Calculations on Ge_C at the 60° perfect dislocation in C (Fd-3m) (Burgers vector 1/2⟨110⟩, line along ⟨110⟩, glide plane (111), core structure: glide set, with a 5/7 ring and its core atoms paired along the line, one defect per 10.1 Å of line) with HSE06 on r²SCAN geometries (remark: the same calculation in r2SCAN missed its lab check in Si) yield a defect–dislocation binding energy at EF = EV + 0.05 eV, positive for attraction of 4.97 eV and a defect–dislocation binding energy at EF = EV + 4.3 eV, positive for attraction of 5.77 eV. Calculations on zinc on the gallium site at the undissociated basal-plane screw dislocation in GaN (P6_3mc) (Burgers vector 1/3⟨11-20⟩, line along ⟨11-20⟩, core structure: shuffle set, in the middle of a six-membered ring, one defect per 12.7 Å of line) with r²SCAN (remark: this method missed its lab check in Si) yield a defect–dislocation binding energy for q = -1, positive for attraction of 0.51 eV and a defect–dislocation binding energy for q = 0, positive for attraction of 0.71 eV. Calculations on substitutional Al on the Si site at the C-core 30° Shockley partial in SiC (F-43m) (Burgers vector 1/6⟨112⟩, line along ⟨110⟩, glide plane (111), core structure: glide set, with its core atoms paired along the line, one defect per 12.3 Å of line) with HSE06 on r²SCAN geometries (remark: the same calculation in r2SCAN missed its lab check in Si) yield a defect–dislocation binding energy for q = -1, positive for attraction of 0.42 eV. Calculations on O substituting for Si at the 90° Shockley partial in Si (Fd-3m) (Burgers vector 1/6⟨112⟩, line along ⟨110⟩, glide plane (111), core structure: glide set, with the single-period reconstruction, one defect per 15.4 Å of line) with HSE06 on r²SCAN geometries (remark: the same calculation in r2SCAN missed its lab check) yield a defect–dislocation binding energy at EF = EV + 0.1 eV, positive for attraction of 2.66 eV and a defect–dislocation binding energy at EF = EV + 0.98 eV, positive for attraction of 2.49 eV. With HSE06 on r²SCAN geometries, we obtain for substitutional As on the Al site at the As-core 30° Shockley partial in AlAs (F-43m) (Burgers vector 1/6⟨112⟩, line along ⟨110⟩, glide plane (111), core structure: glide set, with its core atoms paired along the line, one defect per 16.1 Å of line) (remark: the same calculation in r2SCAN missed its lab check in Si) a dislocation binding energy with the Fermi level at the middle of the band gap, positive if attractive, defect charge +1 in the bulk and 0 at the dislocation core of 0.74 eV, a defect–dislocation binding energy for q = +1, positive for attraction of 0.09 eV and a defect–dislocation binding energy for q = 0, positive for attraction of 0.82 eV. Calculations on interstitial F at the core of the 30° Shockley partial dislocation with Ga core atoms in GaAs (F-43m) (Burgers vector 1/6⟨112⟩, line along ⟨110⟩, glide plane (111), core structure: glide set, with its core atoms paired along the line, one defect per 16.0 Å of line) with HSE06 on r²SCAN geometries (remark: the same calculation in r2SCAN missed its lab check in Si; includes the potential of a charged line, which depends on the cell) yield a defect–dislocation binding energy at EF = EV + 0.42 eV, positive for attraction of 2.27 eV and a defect–dislocation binding energy at EF = EV + 1.27 eV, positive for attraction of 0.57 eV. Calculations on As substituting for Ga at the Ga-core 60° perfect dislocation in GaP (F-43m) (Burgers vector 1/2⟨110⟩, line along ⟨110⟩, glide plane (111), core structure: glide set, with a 5/7 ring and a single period, one defect per 15.4 Å of line) with HSE06 on r²SCAN geometries (remark: the same calculation in r2SCAN missed its lab check in Si) yield a defect–dislocation binding energy at EF = EV + 0.28 eV, positive for attraction of 1.59 eV and a defect–dislocation binding energy at EF = EV + 1.51 eV, positive for attraction of 3.04 eV. With HSE06 on r²SCAN geometries, we obtain for undissociated screw dislocation with interstitial Mg at its core, in BN (F-43m) (b = 1/2⟨110⟩, ξ ∥ ⟨110⟩, lowest-energy core among those found, 10.2 Å of line per defect) (remark: the same calculation in r2SCAN missed its lab check in Si) a defect–dislocation binding energy at EF = EV + 1.71 eV, positive for attraction of 5.88 eV and a defect–dislocation binding energy at EF = EV + 4.51 eV, positive for attraction of 9.07 eV. With RPBE on PBEsol geometries, we obtain for Au replacing Mo at a ⟨100⟩ dislocation of edge character in Mo (Im-3m) (b = ⟨100⟩, line direction ⟨011⟩, slip plane (011), defect spacing of 8.9 Å along the line) (remark: the same calculation in r2SCAN missed its lab check in other metals) a defect–dislocation interaction energy, with attraction counted as positive of 1.54 eV. Calculations on C_i at the mixed-type threading dislocation (b = a+c) in AlN (P6_3mc) (1/3⟨11-23⟩ dislocation on (1-100), line parallel to [0001], energetically preferred core among those found, defect–defect distance along the line 10.0 Å) with dielectric-dependent r²SCAN hybrid on r²SCAN geometries (remark: the same calculation in r2SCAN missed its lab check in Si; may not be converged with the cell's size) yield a defect–dislocation binding energy for q = 0, positive for attraction of 4.69 eV. With r²SCAN, we obtain for interstitial Cu at the core of the 30° Shockley partial dislocation with B core atoms in BP (F-43m) (Burgers vector 1/6⟨112⟩, line along ⟨110⟩, glide plane (111), core structure: glide set, with its core atoms paired along the line, one defect per 12.8 Å of line) (remark: this method missed its lab check in Si; includes the potential of a charged line, which depends on the cell) a defect–dislocation binding energy at EF = EV + 0.15 eV, positive for attraction of 1.90 eV and a defect–dislocation binding energy at EF = EV + 1.15 eV, positive for attraction of 1.90 eV. With HSE06 on r²SCAN geometries, we obtain for the V_P defect at the 90° Shockley partial with P core in InP (F-43m) (Burgers vector 1/6⟨112⟩, line along ⟨110⟩, glide plane (111), core structure: glide set, with the double-period reconstruction, one defect per 16.7 Å of line) (remark: the same calculation in r2SCAN missed its lab check in Si; includes the potential of a charged line, which depends on the cell; a neighbour fills the vacancy at the core or in the bulk) a dislocation binding energy with the Fermi level at the middle of the band gap, positive if attractive, defect charge +1 in the bulk and -1 at the dislocation core of 1.43 eV and a defect–dislocation binding energy for q = -1, positive for attraction of 2.20 eV. Calculations on fluorine interstitial at the 60-degree dislocation with a 1/2⟨110⟩ Burgers vector in Au (Fm-3m) (dislocation with b = 1/2⟨110⟩ lying along ⟨110⟩ in the (111) slip plane, defect–image distance 8.7 Å along the line) with GGA-PBEsol (remark: the same calculation in r2SCAN missed its lab check in other metals) yield a defect–dislocation interaction energy, with attraction counted as positive of 0.98 eV. With GGA-PBEsol, we obtain for interstitial F at the prismatic ⟨a⟩ edge dislocation in Zr (P63/mmc) (Burgers vector 1/3⟨11-20⟩, line along [0001], glide plane (1-100), one defect per 10.2 Å of line) (remark: the same calculation in r2SCAN missed its lab check in other metals) a defect–dislocation interaction energy, with attraction counted as positive of 0.19 eV. With r²SCAN on PBEsol geometries, we obtain for substitutional Sc on the Cu site at the 1/2⟨110⟩ 60° dislocation in Cu (Fm-3m) (dislocation with b = 1/2⟨110⟩ lying along ⟨110⟩ in the (111) slip plane, defect–image distance 7.6 Å along the line) (remark: this method missed its lab check) a defect–dislocation interaction energy, with attraction counted as positive of 0.49 eV. Calculations on interstitial H at the perfect screw dislocation in ZnTe (F-43m) (Burgers vector 1/2⟨110⟩, line along ⟨110⟩, lowest core structure found, one defect per 17.3 Å of line) with r²SCAN (remark: this method missed its lab check in Si) yield a defect–dislocation binding energy at EF = EV + 0.12 eV, positive for attraction of 0.91 eV and a defect–dislocation binding energy at EF = EV + 1.45 eV, positive for attraction of 1.54 eV. With HSE06 on r²SCAN geometries, we obtain for interstitial H at the core of the pure screw threading dislocation with b = [0001] in ZnO (P6_3mc) (b = [0001], u = [0001], lowest-energy core of those found, linear defect density 1/(10.4 Å)) (remark: the same calculation in r2SCAN missed its lab check in Si) a defect–dislocation binding energy at EF = EV + 0.39 eV, positive for attraction of 1.63 eV and a defect–dislocation binding energy at EF = EV + 2.42 eV, positive for attraction of 1.63 eV. Calculations on interstitial H at the core of the 90° Shockley partial dislocation with Sb core atoms in GaSb (F-43m) (Burgers vector 1/6⟨112⟩, line along ⟨110⟩, glide plane (111), core structure: glide set, with the double-period reconstruction, one defect per 17.3 Å of line) with HSE06 on r²SCAN geometries (remark: the same calculation in r2SCAN missed its lab check in Si; includes the potential of a charged line, which depends on the cell; an electronic state is unsure) yield a defect–dislocation binding energy at EF = EV + 0.1 eV, positive for attraction of 0.42 eV and a defect–dislocation binding energy at EF = EV + 0.58 eV, positive for attraction of 1.35 eV. With HSE06 on r²SCAN geometries, we obtain for B_i at the 30° Shockley partial in Ge (Fd-3m) (Burgers vector 1/6⟨112⟩, line along ⟨110⟩, glide plane (111), core structure: glide set, with its core atoms paired along the line, one defect per 16.1 Å of line) (remark: the same calculation in r2SCAN missed its lab check in Si; an electronic state is unsure) a defect–dislocation binding energy at EF = EV + 0.11 eV, positive for attraction of 1.16 eV and a defect–dislocation binding energy at EF = EV + 0.61 eV, positive for attraction of 1.96 eV. With HSE06 on r²SCAN geometries, we obtain for N on S's site at the perfect screw dislocation in ZnS (F-43m) (Burgers vector 1/2⟨110⟩, line along ⟨110⟩, core structure: shuffle set, in the middle of a six-membered ring, one defect per 15.2 Å of line) (remark: the same calculation in r2SCAN missed its lab check in Si) a defect–dislocation binding energy for q = -1, positive for attraction of 0.15 eV. With dielectric-dependent r²SCAN hybrid on r²SCAN geometries, we obtain for substitutional Ge on the As site at the B-core 30° Shockley partial in BAs (F-43m) (Burgers vector 1/6⟨112⟩, line along ⟨110⟩, glide plane (111), core structure: glide set, with its core atoms paired along the line, one defect per 13.5 Å of line) (remark: the same calculation in r2SCAN missed its lab check in Si; only the best place tried, as it's hardly bound or is repelled; includes the potential of a charged line, which depends on the cell) a defect–dislocation binding energy for q = -1, positive for attraction of -0.05 eV. Calculations on substitutional Te on the Sb site at the Sb-core 90° Shockley partial in AlSb (F-43m) (Burgers vector 1/6⟨112⟩, line along ⟨110⟩, glide plane (111), core structure: glide set, with the double-period reconstruction, one defect per 17.5 Å of line) with r²SCAN (remark: this method missed its lab check in Si; the core shifts or is rebuilt, so it depends on the defects' spacing; includes the potential of a charged line, which depends on the cell) yield a defect–dislocation binding energy at EF = EV + 0.31 eV, positive for attraction of 0.11 eV and a defect–dislocation binding energy at EF = EV + 0.77 eV, positive for attraction of 1.21 eV. With dielectric-dependent r²SCAN hybrid on r²SCAN geometries, we obtain for the selenium vacancy at the full screw dislocation in ZnSe (F-43m) (b = 1/2⟨110⟩, ξ ∥ ⟨110⟩, lowest-energy core among those found, 16.0 Å of line per defect) (remark: the same calculation in r2SCAN missed its lab check in Si; the core shifts or is rebuilt, so it depends on the defects' spacing) a defect–dislocation binding energy for q = +2, positive for attraction of 1.34 eV. Calculations on Sc replacing Ta at a ⟨100⟩ dislocation of edge character in Ta (Im-3m) (b = ⟨100⟩, line direction ⟨011⟩, slip plane (011), defect spacing of 9.3 Å along the line) with RPBE on PBEsol geometries (remark: the same calculation in r2SCAN missed its lab check) yield a defect–dislocation interaction energy, with attraction counted as positive of 1.39 eV.